Q: What does SevenNet-l3i5+D3(BJ) (machine-learned potential) give for dehydroxylated pyrophyllite (Al2Si4O11) (space group P-1)?
A: The E_f is -2.86 eV atom⁻¹.

Q: What does WC give for the Pt3Au (110) surface (space group Pmmm) (9.1 Å film) (remark: doubtful: it includes the strain energy of another functional's geometry)?
A: The surface energy per unit area is 1.60 J/m².

Task: estimate the r²SCAN result for RuNi2Cu2Al5 (space group P4/mmm).
Answer: mean atomic volume 12.6 Å3/atom

Q: What does HSE06 give for the CsRbAuP (010) surface (space group Ama2) (19.0 Å film) (remark: doubtful: the gap is so narrow that the bands may be crossed or inverted)?
A: The computed smallest direct gap is 0.112 eV.

Q: What does HSE06 give for the (11-20) surface of B3P2As (space group P3m1) (8.1 Å film)?
A: The valence band maximum below the vacuum level is 6.03 eV.

Task: estimate the r²SCAN+D3(BJ) result for As substituting for P (As_P) in RbK2P (space group Fm-3m) (1 in 8).
Answer: substitution energy -0.45 eV

Q: What does optB86b-vdW give for a neutral In vacancy defect (Vac_In) (site 1 of 2) in MgIn2HfO6 (space group R3) (40-atom cell)?
A: The computed largest energy gap near the Fermi level is 2.373 eV and the computed energy gap between occupied and unoccupied states is 0.166 eV.

Task: estimate the PBEsol result for Sb substituting for Ta (Sb_Ta) (site 3 of 3) in Ta5NbN3 (space group R3) (1 in 20).
Answer: mean density of states in a window of roughly ±0.4 eV centred on E_F 0.451 states/eV per atom

Task: estimate the PET-OMat-S (machine-learned potential) result for strontium trisulfide (SrS3) (space group Aea2).
Answer: E_f -1.03 eV atom⁻¹

Q: What does HSE06 give for lithium manganate(V) (Li3MnO4) (space group Pmn2_1)?
A: The computed largest energy gap near the Fermi level is 3.617 eV, the computed energy gap between occupied and unoccupied states is 3.617 eV and the maximum atom-resolved spin moment is 1.666 μB.

Task: estimate the r²SCAN result for S substituting for F (S_F) (site 2 of 3) in K2CrOF5 (space group Cmcm) (5% S).
Answer: net spin magnetisation per cell 5 μB and maximum atom-resolved spin moment 2.326 μB

Task: estimate the PBEsol result for a neutral Pd vacancy (site 3 of 4) in Ca2ZrPd9 (space group P4/mmm) (24-atom cell, from the pure elements) (remark: doubtful: the cell, or its vacuum, may be too small for this result).
Answer: E_f 1.26 eV

Task: estimate the r²SCAN+SOC result for Ta substituting for Ge (Ta_Ge) in dinickel germanide (Ni2Ge) (space group P6_3/mmc) (1 in 12).
Answer: mean density of states in a window of roughly ±0.4 eV centred on E_F 0.538 states/eV per atom

Task: estimate the r²SCAN result for Ti5Co4Cu (space group P4/mmm).
Answer: net magnetization 0.27 μB/atom

Task: estimate the PBEsol result for HfFeIn5 (space group Pmmm).
Answer: mean density of states in a window of roughly ±0.4 eV centred on E_F 0.547 states/eV per atom and maximum atom-resolved spin moment 1.405 μB

Task: estimate the r²SCAN result for W substituting for Co (W_Co) (12-fold site) in Co2Al5 (space group P6_3/mmc) (1 in 8).
Answer: a 7.640 Å, unit-cell parameter c 7.673 Å, average distance from the impurity site to the 12 nearest atoms 2.664 Å and ΔV_atom/V_atom 2.920 %

Q: What does PBEsol+DMFT give for inverse trirutile Cr2TeO6?
A: The max. long-lived d moment (PM state) is 2.929 μB and the largest instantaneous d-shell magnetic moment is 3.071 μB.

Task: estimate the TM result for the Y2PdGe (010) surface (space group Amm2) (7.7 Å film).
Answer: work function 3.41 eV

Q: What does PBEsol give for Te substituting for Se (Te_Se) (site 1 of 3) in La8As3Se5 (space group R-3m) (1 in 10)?
A: The substitution energy is 1.02 eV.

Task: estimate the r²SCAN result for Sr3MgHf2Zr2Sb8 (space group C2/m).
Answer: E_f -0.82 eV atom⁻¹

Task: estimate the HSE06+D3 result for RhGaSe3 (space group P2_1/m).
Answer: mean atomic volume 22.9 Å3/atom

Task: estimate the HSE06 result for Nb substituting for Mo (Nb_Mo) in calcium molybdate (CaMoO4) (space group I4_1/amd) (1 in 6).
Answer: a 7.393 Å, unit-cell parameter c 6.656 Å, average distance from the impurity site to the 4 nearest atoms 1.835 Å and ΔV_atom/V_atom 0.996 %

Task: estimate the PBEsol result for the Ti3FeN (110) surface (space group Cmcm) (11.4 Å film).
Answer: surface energy per unit area 2.52 J/m²

Task: estimate the PET-OMat-S (machine-learned potential) result for the MgScZr (110) surface (space group I4mm) (11.3 Å film).
Answer: surface energy per unit area 1.19 J/m²

Task: estimate the PBEsol result for Mn2Ga3 (space group P4/m).
Answer: C13 91.57 GPa, C33 182.1 GPa, C44 74.46 GPa, maximum atom-resolved spin moment 2.465 μB, isotropic Poisson ratio (VRH) 0.292 and longitudinal wave speed c_L in a polycrystal 5.151 km s⁻¹

Task: estimate the HSE06 result for a neutral As vacancy defect (Vac_As) (site 5 of 5) in In2Ga2BAs5 (space group Cm) (50-atom cell).
Answer: computed largest energy gap near the Fermi level 0.499 eV and computed energy gap between occupied and unoccupied states 0.000 eV

Task: estimate the HISS result for the (100) surface of Fe2CoPt (space group I-4m2) (7.2 Å film) (remark: doubtful: the cells may be in different spin or electronic states, so their differences needn't come from the stated change).
Answer: mean density of states in a window of roughly ±0.2 eV centred on E_F 0.204 states/eV per atom, spin polarisation in the vicinity of the Fermi level 1.74 % and maximum atom-resolved spin moment 3.429 μB

Q: What does AM05 give for a neutral Zn vacancy defect (Vac_Zn) (site 1 of 3) in Au4Zn3In (space group P4/mmm) (32-atom cell, from the pure elements) (remark: doubtful: it includes the strain energy of another functional's geometry)?
A: The E_f is 0.64 eV.

Q: What does r²SCAN give for the (0001) surface of Ca3Sn (space group P63/m) (11.0 Å film)?
A: The mean density of states in a window of roughly ±0.2 eV centred on E_F is 0.642 states/eV per atom.

Q: What does PBEsol give for Ni3AuSn2Bi (space group P1)?
A: The computed electronic band gap is 0.00 eV.

Q: What does WC give for Pt8PdAl2 (space group C2/m)?
A: The mean density of states in a window of roughly ±0.4 eV centred on E_F is 0.723 states/eV per atom.

Task: estimate the r²SCAN result for a neutral In vacancy defect (Vac_In) (site 2 of 3) in Pd6CuIn5 (space group C2/m) (24-atom cell).
Answer: average displacement of first-nearest-neighbor atoms away from the defect site -0.018 Å and maximum host-atom displacement 0.155 Å